Within Boltzmann equation in PET-MAD, on a structure that the potential relaxed and DFT didn't, perovskite lanthanum yttrium oxide (temperature: 200) is found to have a mean lattice thermal conductivity at 200 K by the Boltzmann equation in a learned potential of 1.93 W/(m K), a lattice thermal conductivity in its best direction at 200 K by the Boltzmann equation in a learned potential of 2.00 W/(m K), a lattice thermal conductivity in its worst direction at 200 K by the Boltzmann equation in a learned potential of 1.82 W/(m K), a ratio of the best direction's lattice thermal conductivity to the worst's at 200 K by the Boltzmann equation in a learned potential of 1.10, a mean lattice thermal conductivity with one isotope of each element at 200 K by the Boltzmann equation in a learned potential of 1.93 W/(m K) and a mean width of the phonons, as a share of their frequency, at 200 K by the Boltzmann equation in a learned potential of 6.6 %.